HSE06 hybrid DFT gives tetragonal Mg2NbPd3 (P4/mmm) a calculated energy band gap of 0.0 eV. r2SCAN meta-GGA predicts that anti-rutile dititanium nitride (biaxial ε∥ = -1%, (110) plane) (remark: without LO-TO splitting) has a highest optical phonon frequency at Γ of 666 cm^-1.